Calculated properties

Crystal & System & Theory & Remark & Result \\
\hline
a-WO₃ with 4.1 OH/nm² (W native oxide model) & reaction AcOH → OAc* + H* (by O-H scission; AcOH = acetic acid), slab cell with a surface area of 1.46 nm² & HSE06-D3(BJ)//r2SCAN+rVV10 & not checked against measurements; one patch of a glass that a learned potential made & reaction energy to the adsorbed products, relative to the separated reactants -0.65 eV \\
the reaction AlH2* + CoCl2* → AlH2Cl* + CoCl* on Al/Co-terminated CoAl(110) & - & optB88-vdW//rev-vdW-DF2 & this method puts whole depositions too far uphill; the program warned about an electronic state & reaction energy with each species adsorbed separately -1.03 eV \\